{"formula": "adsorbate-free β-Ga2O3(010)", "case": "surface Ga atom (bonded to 4 O; 0.3 Å below the adsorbate-free surface's top heavy atom) beside intact adsorbed hexafluoroacetylacetone (enol), coverage 0.73 per nm²", "xc": "HSE06 ΔSCF on r2SCAN+rVV10 geometries", "remark": "its lab check passed, but had no case like this; the surface is metastable, as it has a lower form; at best metastable, as a reacted form is lower; a bond of the surface opens", "Ga 2p3/2 binding energy shift relative to the substrate peak [eV]": 0.45}
{"formula": "Si2N2O (disilicon dinitride oxide)", "sg": "No. 36", "case": "sinoite structure, axes c < b < a, in tension along [100], other stresses relaxed", "xc": "RPBE", "remark": "not checked against measurements; in r2SCAN an instability sets in before the peak", "critical engineering strain εc at peak tensile stress [%]": 32.5}